Computed values

## Fe2Ir9Ni (P4/mmm), Mn substituting for Ni, 1 in 4
GGA-PBEsol results
remark: doubtful
lattice constant a: 3.763 Å
lattice constant c: 11.28 Å
mean distance from the doped site to its 12 nearest neighbours: 2.653 Å
change in volume per atom: 1.096 %

## L12 PtCu$_{3}$, Zr$_{Cu}$ defect, 1 of 24 replaced
r²SCAN results
lattice constant a: 3.714 Å
mean distance from the doped site to its 12 nearest neighbours: 2.700 Å
change in volume per atom: 2.501 %

## W2TiVO8 (Imm2)
GGA-PBEsol results
lattice constant a: 6.716 Å
lattice constant b: 6.722 Å
lattice constant c: 5.609 Å
density: 7.796 g/cm³
mean distance to the nearest neighbour: 1.937 Å
shortest distance between two atoms: 1.884 Å

## A15 Nb3Sn (Pm-3n), Ca substituting for Sn, 1 in 8
r²SCAN results
lattice constant a: 5.320 Å
mean distance from the doped site to its 12 nearest neighbours: 3.044 Å
change in volume per atom: 0.859 %

## TlHfS2F (P21/m)
HSE results
lattice constant a: 7.997 Å
lattice constant b: 3.694 Å
lattice constant c: 8.630 Å
density: 6.345 g/cm³
mean distance to the nearest neighbour: 2.396 Å
β of the conventional cell: 106.9 °

## monoclinic Pb$_{8}$S$_{6}$SeTe (P2/m), Li$_{Pb}$ defect (site 3 of 4), 1 of 16 replaced
r²SCAN results
lattice constant a: 7.368 Å
lattice constant b: 4.240 Å
lattice constant c: 14.18 Å
mean distance from the doped site to its 6 nearest neighbours: 2.910 Å
change in volume per atom: -2.362 %

## Sn2Ge5Si (Pmm2)
r²SCAN results
lattice constant a: 4.143 Å
lattice constant b: 4.156 Å
lattice constant c: 11.78 Å

## andalusite (Al$_{2}$SiO$_{5}$), Sb$_{Si}$ defect, 1 of 4 replaced
HSE results
lattice constant a: 7.834 Å
lattice constant b: 7.965 Å
lattice constant c: 5.670 Å
mean distance from the doped site to its 4 nearest neighbours: 1.912 Å
change in volume per atom: 3.495 %

## NaCl-type MgSe, Ni$_{Mg}$ defect, 1 of 27 replaced
HSE results
lattice constant a: 5.455 Å
mean distance from the doped site to its 6 nearest neighbours: 2.649 Å
change in volume per atom: -0.617 %

## γ-InSe (R3m), Ta$_{In}$ defect (site 2 of 2), 1 of 14 replaced
r2SCAN+D3(BJ) results
lattice constant a: 4.020 Å
lattice constant c: 25.16 Å
mean distance from the doped site to its 4 nearest neighbours: 2.583 Å
change in volume per atom: -0.684 %

## triclinic InGa$_{2}$TeSe$_{2}$ (P1), I$_{Se}$ defect (site 4 of 4), 1 of 12 replaced
r2SCAN+D3(BJ) results
lattice constant a: 3.982 Å
lattice constant b: 8.741 Å
lattice constant c: 10.54 Å
mean distance from the doped site to its 3 nearest neighbours: 2.900 Å
change in volume per atom: 2.266 %

## rhombohedral MgNi$_{4}$O$_{8}$ (R$\bar{3}$m), N$_{O}$ defect (3-fold site), dopant: N, 3.12%
GGA-PBEsol results
lattice constant a: 5.638 Å
lattice constant c: 14.60 Å
mean distance from the doped site to its 3 nearest neighbours: 1.862 Å
change in volume per atom: -0.227 %